Q: What does r2SCAN+rVV10 give for the GaN(0001) surface precovered with 3/4 ML NH2 and 1/4 ML NH3 atop Ga, with 1.9 HF per nm² then adsorbed (surface area of 1.05 nm² per cell) (remark: from a provisional projection; the polar slab has an unscreened field)?
A: The mean ICOHP for H-N pairs where the added H binds to 1 N is -8.77 eV and the mean ICOBI per H–N bond, added H with 1 N neighbours is 0.90.